DFT results

We ran HSE06@PBE on ZrBr3Cl [P1] and found that its computed band gap Eg is 4.14 eV.

When K3NaTe2O6 [P-3] is calculated with r2SCAN+D3(BJ), the computed band gap Eg is 3.93 eV.

We ran PBE+D3(BJ) on Te(Se) in TaMoS2Se2 [P-6m2] (1 in 8) and found that its ΔE_sub is 0.63 eV.

We ran r2SCAN+rVV10 on a sheet of BiSb5Se2Te7 [Cm] (2 layers) and found that its computed Eg^dir is 0.571 eV.

When Va(Nb)× in TaNbC [C2/m] (under +1.5% of biaxial strain in the (11-20) plane, 24-atom cell, from the pure elements) is calculated with optB88-vdW (remark: doubtful: it includes the strain energy of another functional's geometry), the defect formation enthalpy ΔHf is 4.66 eV.

When a sheet of Hf2TiSnS8 [P2/m] (2 layers) is calculated with DFT (LDA), the ionization energy is 6.49 eV.

When Au(Mg)× in Au3Mg2 [P-3m1] (30-atom cell) is calculated with DFT (r2SCAN), the mean density of states in a window of roughly ±0.4 eV centred on EF is 0.301 states/eV per atom.

We ran DFT (LDA) on HfZr2Ti2N5 [Immm] and found that its mean density of states in a window of roughly ±0.4 eV centred on EF is 0.393 states/eV per atom.

We ran DFT (r2SCAN) on Ag substituting for Cd (site 1 of 2) in MgCdZnO3 [Cm] (25% Ag) and found that its net spin magnetisation per cell is 1 Bohr magnetons and its maximum local spin moment is 0.334 Bohr magnetons.

We ran r2SCAN+rVV10 on a sheet of herzenbergite (tin(II) sulfide) (2 layers) and found that its conduction band minimum below the vacuum level is 3.31 eV. Experiment gives SnS (Pnma) an electron affinity of 3.65 eV (single crystal, 300 K, XPS and IPES).

When In3GaSe2S2 [P3m1] is calculated with PBE+D3(BJ), the computed widest band gap in the vicinity of the Fermi level is 0.518 eV and the computed energy gap between occupied and unoccupied states is 0.518 eV.

When As substituting for P in zinc-blende AlP [F-43m] (1 in 16) is calculated with DFT (r2SCAN) (remark: doubtful: it includes the strain energy of another functional's geometry), the ΔE_sub is 0.28 eV.

When a (11-20) slab of ScAuGe [P6_3mc] (8.7 Å film) is calculated with DFT (r2SCAN), the conduction band minimum below the vacuum level is 4.03 eV.

When Sn2SeTe [R-3m] is calculated with HSEsol (remark: doubtful: the step to a band edge, which was taken from another method's bands, may not hold here), the computed band gap Eg is 0.00 eV.

We ran MACE-MPA-0 (machine-learned potential) on MgZnSi2O6 [R3] and found that its mean atomic volume is 9.2 Å3/atom.

We ran DFT (LDA) on a (10-10) slab of NbSiC2 [P6_3mc] (8.2 Å film) and found that its mean density of states in a window of roughly ±0.2 eV centred on EF is 0.298 states/eV per atom.

We ran PBE+D3(BJ) on Sn(Te)× (site 2 of 2) in Sn2SSeTe2 [P3m1] (24-atom cell) and found that its average outward displacement of the defect's nearest neighbors is 0.012 Å and its largest host-atom relaxation distance is 0.240 Å.

When a (100) slab of elemental gallium-I (6.8 Å film) is calculated with BLYP (remark: doubtful), the mean density of states in a window of roughly ±0.2 eV centred on EF is 0.498 states/eV per atom.

When NiClBr [R3m] is calculated with PBE+D3(BJ), the maximum local spin moment is 1.438 Bohr magnetons.

We ran PET-OMat-S (machine-learned potential) on a (101) slab of TlSe-type indium(II) telluride (5.5 Å film) and found that its E_surf is 0.10 J/m2.

We ran DFT (PBEsol) on Pt(Ag)× in L11 PtAg (32-atom cell) and found that its average outward displacement of the defect's nearest neighbors is -0.011 Å and its largest host-atom relaxation distance is 0.032 Å.

When Cs2IBr [P4/mmm] is calculated with DFT (PBEsol), the Debye temperature from elastic wave velocities is 102.3 K.

We ran DFT (PBEsol) on N(O) (3-fold site) in Cs2PbO3 [Cmcm] (8.33% N) (remark: doubtful) and found that its maximum local spin moment is 0.596 Bohr magnetons.

When a sheet of WS2 (tungsten disulphide) is calculated with DFT (PBEsol), the computed band gap Eg is 1.81 eV.